Formula & Symmetry & System & Theory & Result \\
\hline
monoclinic Na$_{2}$MgIrO$_{4}$ & P2/m, monoclinic & - & DFT-r2SCAN & electronic density of states near the Fermi level (within about 0.4 eV) 0.310 states/eV per atom; spin polarization near E$_{F}$ -70.57 %; largest on-site spin moment 0.532 μ_B \\
trigonal MgLaNi$_{2}$P$_{2}$ & P$\bar{3}$m1, trigonal & - & DFT (LDA) & electronic density of states near the Fermi level (within about 0.4 eV) 0.462 states/eV per atom \\
Hf4ZnN3 & P63/mmc & Cd substituting for Zn, 1 in 6 & DFT-PBEsol & electronic density of states near the Fermi level (within about 0.4 eV) 0.347 states/eV per atom \\
trigonal Zr$_{3}$Rh$_{2}$PdAl$_{3}$ & P31m, trigonal & - & DFT-r2SCAN & electronic density of states near the Fermi level (within about 0.4 eV) 0.449 states/eV per atom \\
orthorhombic Ca$_{2}$Rh$_{4}$GaSn$_{3}$ & C222, orthorhombic & - & DFT (LDA) & electronic density of states near the Fermi level (within about 0.4 eV) 0.509 states/eV per atom \\
tetragonal MgHfAl$_{2}$ & P4/mmm, tetragonal & neutral Mg vacancy (VMg), calculated in a cell of 32 atoms & DFT-r2SCAN & electronic density of states near the Fermi level (within about 0.4 eV) 0.306 states/eV per atom \\
Pd2Ag5 & C2/m & neutral Pd vacancy, 28-atom cell & r²SCAN+SOC & electronic density of states near the Fermi level (within about 0.4 eV) 0.265 states/eV per atom \\
tetragonal Ir$_{2}$CuZn$_{5}$ & I4/mmm, tetragonal & In-on-Zn substitution (InZn) (next to 2 Cu, 4 Ir and 6 Zn), 1 out of 20 & WC & electronic density of states near the Fermi level (within about 0.4 eV) 0.372 states/eV per atom \\
hP12-WB$_{2}$ & - & Au-on-W substitution (AuW), 1 out of 16 & DFT-r2SCAN & electronic density of states near the Fermi level (within about 0.4 eV) 0.255 states/eV per atom \\
triclinic ZrWTa$_{2}$C$_{4}$ & P$\bar{1}$, triclinic & - & HSEsol & electronic density of states near the Fermi level (within about 0.4 eV) 0.296 states/eV per atom \\
cubic MgRh$_{2}$ & Fd$\bar{3}$m, cubic & - & LDA+SOC & electronic density of states near the Fermi level (within about 0.4 eV) 1.053 states/eV per atom \\
tetragonal BaZn$_{3}$Al$_{4}$ & P4/mmm, tetragonal & Pb-on-Al substitution (PbAl), 1 out of 16 & DFT-r2SCAN & electronic density of states near the Fermi level (within about 0.4 eV) 0.313 states/eV per atom \\
La4Ni3Sb8 & Fmm2 & - & DFT-r2SCAN & electronic density of states near the Fermi level (within about 0.4 eV) 0.547 states/eV per atom \\
LaCuAl3 & Fmm2 & - & DFT-HSE06 & electronic density of states near the Fermi level (within about 0.4 eV) 0.231 states/eV per atom \\
tetragonal Y$_{2}$Ni$_{4}$CuP$_{3}$ & P$\bar{4}$m2, tetragonal & neutral Y antisite on the Cu site (YCu), calculated in a cell of 40 atoms & DFT-r2SCAN & electronic density of states near the Fermi level (within about 0.4 eV) 0.475 states/eV per atom \\
Cr3Si-type Nb$_{3}$Rh & - & Sb-on-Rh substitution (SbRh), 1 out of 8 & HISS & electronic density of states near the Fermi level (within about 0.4 eV) 0.526 states/eV per atom \\